- hydroxylated low-quartz SiO$_{2}$(0001) with 9.7 geminal Si-OH per nm², etch step (*O)2SiF2 + HCOOH(g) → (*O)SiF2(OCHO) + *OH (HCOOH breaking the Si-O back bond), 1.44 nm² surface cell: r²SCAN+rVV10 Si-O distance at the transition state (a bond that the reaction forms) 1.81 Å, O-H distance at the transition state (a bond that the reaction forms) 1.04 Å, O-H distance at the transition state (a bond that the reaction breaks) 1.48 Å, Si-O distance at the transition state (a bond that the reaction breaks) 1.89 Å, lower bound on the transition state's imaginary frequency 50 cm-1